First-principles data

Cd$_2$BeSeTe$_2$(010) slab (space group Imm2), thickness t = 8.5 Å by HSE -> surface energy per unit area 0.27 J/m^2
DyVO4 (space group I41/a), (001) surface, 8.3 Å film by PET-OMat-S (machine-learned potential) -> surface energy per unit area 0.64 J/m^2
NpOs2Si2 (space group I4/mmm), (100) surface, 4.1 Å film by r²SCAN (remark: doubtful) -> surface energy per unit area 2.36 J/m^2
PdLaGe$_2$Si(100) slab (space group I4mm), thickness t = 4.4 Å by rev-vdW-DF2 (remark: doubtful: it includes the strain energy of another functional's geometry) -> surface energy per unit area 1.03 J/m^2
AgPd$_2$Ti$_2$(100) slab (space group P4/mbm), thickness t = 14.8 Å by GGA-PBEsol -> surface energy per unit area 2.04 J/m^2
Mo$_3$ZrHf$_2$N$_6$(10$\bar{1}$0) slab (space group P$\bar{6}$2m), thickness t = 8.8 Å by HSE (remark: doubtful: it includes the strain energy of another functional's geometry) -> surface energy per unit area 2.36 J/m^2
HfIn$_2$Cl$_2$Br$_4$(001) slab (space group C2/m), thickness t = 17.9 Å by vdW-DF-cx (remark: doubtful: it includes the strain energy of another functional's geometry) -> surface energy per unit area 0.13 J/m^2
AgOF (space group C2/m), (010) surface, 7.2 Å film by GGA-PBEsol (remark: doubtful: the cell's symmetry or starting geometry may have kept it from a lower structure) -> surface energy per unit area 0.20 J/m^2
Ag$_6$LaBa$_2$(10$\bar{1}$0) slab (space group P6/mmm), thickness t = 7.2 Å by HSE12s (remark: doubtful: it includes the strain energy of another functional's geometry) -> surface energy per unit area 0.61 J/m^2
Au$_4$MgCa$_2$Sr(10$\bar{1}$0) slab (space group R$\bar{3}$m), thickness t = 5.7 Å by GGA-PBEsol -> surface energy per unit area 0.74 J/m^2
CdSe (space group P42/mnm), (001) surface, 6.5 Å film by HSEsol (remark: doubtful: it includes the strain energy of another functional's geometry) -> surface energy per unit area 0.40 J/m^2
Co$_5$FeZr$_6$(010) slab (space group Cmmm), thickness t = 13.3 Å by r²SCAN -> surface energy per unit area 2.00 J/m^2
Ba2PbF6 (space group Immm), (001) surface, 12.8 Å film by HSE -> surface energy per unit area 0.44 J/m^2
Cu$_2$PtRh(11$\bar{2}$0) slab (space group R3m), thickness t = 6.6 Å by r²SCAN -> surface energy per unit area 2.08 J/m^2
IrY$_2$Si(010) slab (space group Amm2), thickness t = 10.3 Å by GGA-PBEsol -> surface energy per unit area 1.50 J/m^2
BaCuSi (space group P4/nmm), (100) surface, 10.4 Å film by GGA-PBEsol -> surface energy per unit area 0.77 J/m^2
W6Mo (space group Fmmm), (100) surface, 7.9 Å film by AM05 (remark: doubtful: it includes the strain energy of another functional's geometry) -> surface energy per unit area 4.35 J/m^2
Sn$_2$CuPdLa(010) slab (space group P2$_1$/m), thickness t = 13.4 Å by r2SCAN+SOC (remark: doubtful: it includes the strain energy of another functional's geometry) -> surface energy per unit area 1.05 J/m^2
Zn$_2$Pd$_2$Ca(100) slab (space group I4/mmm), thickness t = 6.1 Å by r2SCAN+D3(BJ)-ATM (remark: doubtful: it includes the strain energy of another functional's geometry) -> surface energy per unit area 1.27 J/m^2
W3Te4 (space group R-3), (0001) surface, 7.8 Å film by r²SCAN -> surface energy per unit area 0.71 J/m^2
Zn$_8$PdCa$_3$(100) slab (space group C2/m), thickness t = 8.7 Å by GGA-PBEsol -> surface energy per unit area 0.93 J/m^2
Co$_5$IrSc$_6$(010) slab (space group Cmmm), thickness t = 13.1 Å by BEEF-vdW (remark: doubtful: it includes the strain energy of another functional's geometry) -> surface energy per unit area 1.84 J/m^2
FeUSi(010) slab (space group Pnma), thickness t = 3.8 Å by MACE-MPA-0 (machine-learned potential) -> surface energy per unit area 1.60 J/m^2
AuKBr$_3$(100) slab (space group C2/m), thickness t = 5.4 Å by GGA-PBEsol -> surface energy per unit area 0.14 J/m^2